1. Ni substitution for Si at the (111) TB in MnP-type NiSi, substituting on the most open Si site, one antisite atom per 1.14 nm²: DFT-r2SCAN (remark: not checked against measurements; the antisite atom relaxes over 1 Å off that site) solute binding energy relative to a substitutional site in bulk NiSi, negative if bound -0.21 eV